DFT results

HSE06 run on In₂NP (P3m1, trigonal), S_N (site 1 of 3), 1/9 substitution finished: calculated E_LUMO − E_HOMO = 0.000 eV
PBEsol run on tetragonal barium tungsten oxide(001) surface, t_film = 6.3 Å finished: electron affinity (EA) = 2.11 eV
EAM (force field) run on NiCu3 (Pmmn) finished: cell volume per atom = 11.9 A^3/atom
SevenNet-0 (machine-learned potential) run on Cu₄Sc₂Lu₂O₄SeS₃ (I4mm, tetragonal) finished: formation energy per atom = -1.95 eV atom⁻¹